Computed values

Crystal; Case; Theory; Remark; q at EF of the electrode [e]; Defect-induced gain in Bader electrons of the electrode; Q_Bader(N) [e]; Closest-neighbor bond length of the N atom, to Hf [Å]
N_O substitutional defect in the TiN(001)/m-HfO₂(010)/TiN(001) heterostructure with 7.5 O/nm² in excess; in monoclinic HfO₂, 4.5 Å from the outermost electrode layer at interface 1, site with 3 Hf nearest neighbours, areal density 9.4×10¹³ cm⁻²; DFT-r2SCAN; one site in one model; -1; -0.35; -1.70; 2.030